DFT results

[EAM (force field)] monoclinic Co₂Cu₅Ni₅ (space group #12), +1.5% (001) biaxial strain: V/N = 11.4 Å³/atom
[PBEsol] CrPt9Ag2 (space group P4/mmm), spins alternating (001) planes: lattice constant a = 3.911 Å, c-axis length = 11.74 Å, mass density = 18.71 g/cc, average nearest-neighbor distance = 2.732 Å
[PET-OMat-S (machine-learned potential)] orthorhombic CaFeGe₂ (space group #63) (remark: doubtful: it relaxed to a cell whose proportions differ from the given one's by over 8%): V/N = 19.3 Å³/atom
[PBEsol] cubic NbCr₃C₄ (space group #221): lattice constant a = 4.183 Å, mass density = 6.737 g/cc, average nearest-neighbor distance = 2.091 Å, smallest first-neighbour distance of chromium = 2.091 Å, distance from Cr to its farthest first-shell neighbor = 2.091 Å
[PBEsol] tetragonal Sr₂RhMnN (space group #123): v_t (polycrystal) = 2.524 km/s, elastic Debye temperature θ_D = 300.8 K
[SCAN] TiNiGe half-Heusler, under uniaxial strain of +2.4% in the [111] direction: direction-averaged hole mass m_h (harmonic mean) = 0.796 m₀, strain energy = 6.389 meV/atom, uniaxial stress σ (positive in tension) = 5.812 GPa
[r²SCAN] orthorhombic TaMoRuCo₄Rh (space group #38), under uniaxial strain of +1.5% in the [100] direction: V/N = 12.5 Å³/atom
[PBEsol] orthorhombic Ba₄NiAsO₈ (space group #65): near-Fermi-level density of states (DOS, window half-width ≈ 0.4 eV) = 0.274 states/eV per atom, spin polarisation of the electronic states near the Fermi level = -24.17 %, largest on-site spin moment = 0.773 Bohr magnetons
[Stillinger-Weber (force field)] rhombohedral HgZn₆Te₇ (space group #160): V/N = 29.1 Å³/atom
[r²SCAN] trigonal BAl₂N₂As (space group #156): formation energy = -1.02 eV atom⁻¹
[HSE06+D3] In4Ga2Te3Se3 (space group P3m1), at 8 GPa: calculated E_g^dir = 1.351 eV
[HSE06+D3(BJ)] monoclinic C₂Br₃N (space group #14), at 1.5 gigapascals: calculated energy band gap = 4.04 eV
[SOGGA] TlSe-type InGaTe₂, -1% (100) biaxial strain: V/N = 27.2 Å³/atom
[PET-OMAD-S+D3(BJ) (machine-learned potential)] orthorhombic TaNb₂VN₄ (space group #25), +1% (001) biaxial strain: minimum optical phonon frequency ω_min at the Γ point (imaginary modes negative) = 172.7 cm^-1
[SevenNet-l3i5+D3(BJ) (machine-learned potential)] Cu4ZnHgGe2S2Se6 (space group Cm), +3% biaxial strain in the (001) plane: V/N = 22.0 Å³/atom
[PBEsol] tetragonal Ti₂CrIr₂CuGa₂ (space group #115), P4̄m2 ordered phase, 67% dissimilar pairs: V/N = 13.6 Å³/atom
[DD-r2SCANH] triclinic CH₇Ga₃O (space group #2): calculated E_g^dir = 5.046 eV
[PBEsol+DMFT] cubic Mn₃As (space group #223): largest paramagnetic-state d-shell local moment at long times = 1.348 Bohr magnetons, maximum instantaneous local moment of a d shell = 2.358 Bohr magnetons, quasiparticle mass renormalization = 2.882
[PET-MAD-S 1.6 (machine-learned potential)] tetragonal V₂Pd₃ (space group #139): G_VRH = 80.65 GPa, VRH-averaged elastic modulus E = 211.1 GPa, C11 = 327.9 GPa, C12 = 66.76 GPa, C13 = 149.3 GPa, C33 = 269.3 GPa
[AM05] orthorhombic GeSi₂O₆ (space group #21): calculated E_g^dir = 4.822 eV
[r²SCAN] tetragonal Ni₂AuZn (space group #123), at 2.5 gigapascals: near-Fermi-level density of states (DOS, window half-width ≈ 0.2 eV) = 0.752 states/eV per atom, average band velocity magnitude at E_F = 3.141 10⁵ m/s, spin polarisation of the electronic states near the Fermi level = -69.54 %, largest on-site spin moment = 0.379 Bohr magnetons
[SevenNet-0 (machine-learned potential)] cubic Sn₂Ge (space group #225): C11 = 41.42 GPa, C12 = 37.37 GPa, C44 = -4.78 GPa
[PBEsol] InGa4P3Sb2 (space group Imm2): V/N = 24.3 Å³/atom
[PBEsol] MgSiO₃ ilmenite, -3% (112̄0) biaxial strain: onset energy of strong light absorption (abs. coeff. 10/μm) = 7.352 eV, 589 nm reflectivity = 8.151 %, index of refraction at 589 nm = 1.799, imaginary refractive index (589 nm) = 0.000, index of refraction at 193 nm = 2.075, imaginary refractive index (193 nm) = 0.013 [experimental value: unstrained MgSiO3 (clinoenstatite, P21/c): refractive index = 1.66 (at 589 nm)]